{"formula": "BiNbO4", "sg": "Pnna", "xc": "HSE06", "highest principal lattice thermal conductivity at 300 K from the Peierls–Boltzmann equation with the HSE06 hybrid functional [W m-1 K-1]": 3.32}
{"formula": "pyrochlore Lu2Mn2O7", "xc": "r2SCAN+U", "mean atomic volume [Å^3/atom]": 10.7}
{"formula": "Nb9Ge2Sb", "sg": "P-3c1", "xc": "r²SCAN", "ρ [g/cc]": 8.71, "energy above the lowest-energy combination of other phases [meV per atom]": 34, "cohesive energy [eV per atom]": 6.03, "total density of states (TDOS) at E_F [per eV per atom]": 0.97}
{"formula": "Na2NiBeGa4As3", "sg": "R3m", "xc": "PBEsol", "lowest principal resistivity ρ_min at 300 K (phonon scattering only) [uOhm cm]": 17.79, "electrical resistivity anisotropy ratio (max/min)": 469.94, "electron-phonon resistivity at 77 K in the Ziman approximation [uOhm cm]": 4.25, "temperature coefficient of the phonon-limited resistivity at 300 K [% per K]": 0.362, "Drude relaxation time at 300 K [fs]": 20.7, "DFT-PBEsol intraband plasma frequency [eV]": 2.98}
{"formula": "K4Hf2(O2)F10", "sg": "Pnnm", "xc": "r2SCAN+rVV10", "mean atomic volume [Å^3/atom]": 14.3}
{"formula": "NbV3O4(PO4)4", "sg": "I4", "xc": "r2SCAN+U", "modulus of rigidity [GPa]": 44, "elastic modulus (E) [GPa]": 101}
{"formula": "CaF2-type CoSi2", "observed": "density = 4.9 g/cm³ (300 K), cohesive energy = 4.931 eV per atom (latent heat of sublimation)", "xc": "r²SCAN", "ρ [g/cc]": 5.09, "energy above the lowest-energy combination of other phases [meV per atom]": -82, "cohesive energy [eV per atom]": 5.09, "total density of states (TDOS) at E_F [per eV per atom]": 0.32}
{"formula": "Ag2Au4Bi", "sg": "Cmcm", "xc": "r²SCAN", "mean atomic volume [Å^3/atom]": 19.7}